We ran r2SCAN on HSE06 geometries on Cd on Al's site in wurtzite AlN (P63mc) (charge +1, spin 1, about C1 symmetry, nucleus: Al with 4 N at 1.87 to 1.91 Å, 1.91 Å from the atom with the most spin) (remark: the isotropic part lacks core polarization) and found that its ²⁷Al Fermi contact coupling A_iso is -10.0 MHz and its b(²⁷Al) = (A_∥ − A_iso)/2 is 0.35 MHz.

We ran r2SCAN on HSE06 geometries on Mo on Al's site in alpha-Al2O3 (R-3c) (charge +2, spin 1/2, about C1 symmetry, nucleus: Al with 6 O at 1.83 to 2.00 Å, 3.58 Å from the atom with the most spin) (remark: the isotropic part lacks core polarization) and found that its ²⁷Al Fermi contact coupling A_iso is 13.7 MHz and its b(²⁷Al) = (A_∥ − A_iso)/2 is 1.53 MHz.